Simulation summary

At the r2SCAN+DMFT at 600 K with a fixed double counting level, Cu5Co13Y6 (space group P-3m1, trigonal) shows a magnetic-ion contribution to the states at the poorer edge of the DMFT gap (0 if there is no gap or a wide band sets it) of 0.00 %. According to r2SCAN+U, by a search for non-collinear orders, WZnO3 (space group C2/c, monoclinic) has a M_tot (noncollinear) of 0.00 μB per formula unit. At the r2SCAN+rVV10 level, Ge2Te (space group Ama2, orthorhombic) shows a mass per unit volume of 5.72 g/cm³, an energy relative to competing phases of 55 meV per atom, a cohesive energy of the solid of 3.53 eV per atom and a density of states at the Fermi level of 0.07 per eV per atom. According to HSE06+D3, Sn2ZnSb2 (space group C2, monoclinic) has a formation energy per atom of -0.03 eV per atom. According to r²SCAN, MnSi2B12 (space group Pnma) has a magnetic moment of 0.00 Bohr magnetons per atom. At the r2SCAN+U+rVV10 level, HfFeNiO5 (space group Pca21, orthorhombic) shows a mass per unit volume of 7.14 g/cm³ and an energy relative to competing phases of 66 meV per atom. According to r²SCAN, BaMo2O6 (space group P-1) has a volume of 15.0 Å3/atom. According to r2SCAN+rVV10, ZrPb2O5 (space group P212121, orthorhombic) has a mass per unit volume of 8.55 g/cm³, an energy relative to competing phases of 55 meV per atom and a cohesive energy of the solid of 5.40 eV per atom. According to r2SCANh, VCrO4 (space group Cc, monoclinic) has a formation energy per atom of -2.48 eV per atom. At the r²SCAN level, Ba9B60O20 (space group C2, monoclinic) shows a volume of 9.9 Å3/atom. According to r²SCAN, SrCaCo4P4 (space group P4/mmm) has a bulk modulus of 83 GPa. According to SCAN, MgB26 (space group P-4n2, tetragonal) has a formation energy per atom of 0.01 eV per atom. According to r2SCAN+DMFT at 600 K, paramagnetic, FeN (space group P42/mmc, tetragonal) (double counting: following, kelvin: 600) has a paramagnetic DMFT band gap of 0.0 eV. According to r²SCAN, Fe6Pd2N (space group Fm-3m) has a formation energy per atom of -0.04 eV per atom. At the r²SCAN level, a Pd3Ni2(1 0 0) slab (space group P4/nmm, tetragonal) shows a work function φ of 4.50 eV. According to r²SCAN, TiCu2O4 (space group C2/c, monoclinic) has a mass per unit volume of 5.11 g/cm³, an energy relative to competing phases of 51 meV per atom and a cohesive energy of the solid of 5.22 eV per atom. At the r²SCAN level, Mo2FeO4 (space group Ima2, orthorhombic) shows a magnetic moment of 0.00 Bohr magnetons per atom. At the r²SCAN level, PtZnBaTe3 (space group P2/m, monoclinic) shows a calculated energy band gap of 0.69 eV. At the r²SCAN level, a MgB2C2(0 0 1) slab (space group Cmce, orthorhombic) (remark: may be polar) shows a γ_surf of 1.62 J m-2. At the HSE06 level, BeB2O4 (space group Pmn21, orthorhombic) shows a calculated energy band gap of 9.72 eV. According to r²SCAN, GaMn5Se8 (space group F-43m, cubic) has a largest atomic magnetic moment of 4.11 μB, a μ_0M of 0.45 T, a magnitude of the spin polarization at the Fermi level of 98 % and an energy by which FM order is favored over the best competing order of -10 meV per magnetic atom. At the r²SCAN level, CuHo2O4 (space group Cmce, orthorhombic) (remark: 4f moments left out) shows a largest atomic magnetic moment of 0.50 μB, a μ_0M of 0.00 T and an energy by which FM order is favored over the best competing order of -93 meV per magnetic atom. According to r2SCAN+U, Co3Y4IO14 (space group R-3m, rhombohedral) has a bulk modulus of 170 GPa. According to HSE06, V3LaO6 (space group C2/m, monoclinic) has a largest atomic magnetic moment of 1.47 μB, a μ_0M of 0.00 T and an energy by which FM order is favored over the best competing order of -72 meV per magnetic atom.